Calculated properties

bare tungsten(110), reaction WCl5 → WCl4* + Cl* at a full inhibitor layer of aniline (bound by aniline → C6H6N* + ½ H2; 2.0 per nm²), less one molecule per cell,, 1.48 nm² cell by optB88-vdW//r2SCAN+rVV10 (remark: not checked against measurements) → transition-state energy (relative to the separated reactants) -5.77 eV, activation barrier (from the adsorbed state) 0.21 eV, reaction energy (from the separated reactants to the adsorbed products) -6.03 eV
elementary step cyclo[CH2CH2CH2CH2CH2]* → cyclo[CH2CH2CH2CH2CH]* + H* on the Al/Sc-terminated Al3Sc(111) surface by r2SCAN+rVV10//rev-vdW-DF2 (remark: not checked against measurements) → reaction energy (each species adsorbed separately) 0.07 eV
amorphous Si3N4 with surface densities of 4.3 NH2 and 4.3 NH per nm², reaction [C2H3O2]* + Mo(MeCp)(CO)2(NO) → [C2H3O2]Mo(MeCp)(CO)(NO)* + CO (Mo(MeCp)(CO)2(NO) = dicarbonyl(methylcyclopentadienyl)(nitrosyl)molybdenum) at a full inhibitor layer of acetic acid (bound by AcOH + NH2* → C2H3O2* + NH3; 4.3 per nm²), 1.16 nm² cell, gas at 10 Pa by transition-state theory on rev-vdW-DF2//r2SCAN+rVV10 (remark: not checked against measurements; an unconfirmed saddle; its edge-sharing tetrahedra may be unusually reactive; one patch of a glass that a learned potential made; the slab has a lower form; with estimated vibrations) → log10 of the net rate per site in s⁻¹, ignoring competing reactions (150 °C) -16.3, log10 of the net rate per site in s⁻¹, ignoring competing reactions (250 °C) -13.5, log10 of the net rate per site in s⁻¹, ignoring competing reactions (350 °C) -11.6
Si(111), with one H on each top Si atom, etch step (*Si)3SiBr + HF(g) → (*Si)2SiBrF + *SiH (HF breaking the Si-Si back bond), 1.15 nm² cell by r2SCAN+rVV10 (remark: other bonds change too) → zero-point correction to the activation barrier (from the adsorbed state) -0.14 eV, zero-point correction to the transition-state energy (relative to the separated reactants) -0.09 eV, zero-point correction to the reaction energy (from the separated reactants to the product) 0.03 eV
CH2CNH adsorbed on Si-terminated CoSi2(111) by rev-vdW-DF2 → shortest bond from adsorbate C to surface Si 1.99 Å, shortest bond from adsorbate C to surface Co 1.91 Å, shortest bond from adsorbate N to surface Si 1.82 Å, C-H bond length within the adsorbate 1.10 Å, C-C bond length within the adsorbate 1.46 Å, C-N bond length within the adsorbate 1.33 Å
amorphous In-Ga-Zn oxide (In:Ga:Zn = 3:2:1), In atom (with a share of the trapped electrons; neighbours O at 2.10, 2.25, 2.27 and 2.29 Å; nearest metal Ga at 2.88 Å; 1.88 Å from the defect) at an O vacancy (charge 0; the missing O was bonded to 2 In and 2 Ga; nearest metals In at 1.9 Å, Ga at 2.2 Å, In at 2.3 Å, Ga at 2.4 Å and In at 2.9 Å) by r2SCAN ΔSCF (remark: not checked against measurements; a learned potential made the glass) → core-level In 3d binding-energy shift (relative to its element's mean in the defect-free film) -0.70 eV
(41-51) twin boundary of hexagonal close-packed Ru by GGA-PBEsol (remark: not checked against measurements) → work of separation 5.00 J/m²
InGaZnO4 (P2/m), Al on Zn's site next to interstitial O, with its cations ordered, in its lowest form at each charge by DD-r2SCAN (remark: not checked against measurements) → relaxation volume (charge -1, Fermi level at the valence band top) 4.5 Å³, relaxation volume (charge -1, Fermi level at the conduction band bottom) 0.8 Å³, slope of the formation energy with tensile biaxial strain in the (001) plane (charge -1, Fermi level at the valence band top) -273 meV/%, slope of the formation energy with tensile strain under uniaxial stress along [100] (charge -1, Fermi level at the valence band top) -95 meV/%